Calculated properties

formula & space group & system & functional & remark & result \\
\hline
KH3Cu2Se2O10 & C2/m, monoclinic & V(Cu)[0], 36-atom supercell & PBEsol0 & doubtful & calculated largest eigenvalue gap in the neighborhood of the Fermi level 2.220 eV \\
GdSi & Pnma & - & HISS & - & calculated energy band gap 0.0 eV \\
Ag-Cu-Ni compound Ag4Cu2Ni3 & Cm, monoclinic & - & r2SCAN & - & total magnetic moment per atom 0.1 μ_B/atom \\
copper scandium aluminum selenide (Cu2ScAlSe4) & Fmm2, orthorhombic & - & r2SCAN & - & unit-cell edge length a 8.148 angstrom; lattice parameter b 8.152 angstrom; cell length c 11.02 angstrom; D_calc 4.675 g/cc; average nearest-neighbour interatomic distance 2.429 angstrom; average distance from Sc to its 4 nearest neighbors 2.590 angstrom \\
La4PdPSe2 & P2/m & - & MS1 & - & V/N 28 Å³/atom \\
Mn-Au-Al compound MnAu2Al & P4/mmm, tetragonal & Re(Mn), 1 out of 8 & TM & not the ground state & DOS within ~0.4 eV of EF 0.510 states/eV per atom; spin polarization near the Fermi level -29.47 %; total magnetization of the cell 26.82 μ_B; maximum local spin moment 3.905 μ_B \\
ZrTi2Co2Si3 & Cmcm & - & r²SCAN+rVV10 & doubtful: it includes the strain energy of another functional's geometry & formation energy per atom -0.8 eV per atom \\
SnSc3CN & P-3m1, trigonal & S(N), 1 out of 6 & WC & - & DOS within ~0.4 eV of EF 0.369 states/eV per atom \\